With HSE06 hybrid DFT, we obtain for orthorhombic BiIn$_{6}$Ti$_{15}$As$_{2}$ (Fmmm, No. 69) (remark: doubtful: it includes the strain energy of another functional's geometry) an energy of mixing from Ti5In2Bi and Ti5In2As in the I4/mmm structure of 6.219 meV/atom.